Calculated properties

formula; theory; remark; reaction energy at infinite separation of the adsorbed species [eV]
Al(CH₃)Br₂(a) → Al(CH₃)Br(a) + Br(a) on the Mo(111) facet; r2SCAN+rVV10//rev-vdW-DF2; this method puts whole depositions too far uphill; -0.38